We ran SevenNet-0 (machine-learned potential) on Sc3AlN4 (Pm-3m, cubic) and found that its shear modulus (Hill average) is 121.8 GPa, its Young's modulus (Hill average) is 307.3 GPa, its energy of mixing from ScN and AlN in the Fm-3m structure is 87.56 meV/atom, its Poisson's ratio (Hill average) is 0.261, its longitudinal speed of sound in a polycrystal is 9.492 km/s and its transverse speed of sound in a polycrystal is 5.395 km/s.
We ran PET-MAD-S 1.6 (machine-learned potential) on Sc3In2N5 (Immm, orthorhombic) and found that its shear modulus (Hill average) is 125.9 GPa, its Young's modulus (Hill average) is 309.8 GPa, its Poisson's ratio (Hill average) is 0.230, its longitudinal speed of sound in a polycrystal is 7.661 km/s, its transverse speed of sound in a polycrystal is 4.538 km/s and its elastic Debye temperature is 657.3 K.
We ran PET-MAD-S 1.6 (machine-learned potential) on Ga6N2As3Sb (Cm, monoclinic) and found that its shear modulus (Hill average) is 43.65 GPa, its Young's modulus (Hill average) is 111.7 GPa and its highest zone-centre vibration of the computed cell is 458.9 cm⁻¹.
When CdSnSi2O7 (C2, monoclinic) is calculated with MACE-MPA-0 (machine-learned potential), the shear modulus (Hill average) is 60.36 GPa, the Young's modulus (Hill average) is 159.1 GPa and the highest zone-centre vibration of the computed cell is 1027 cm⁻¹.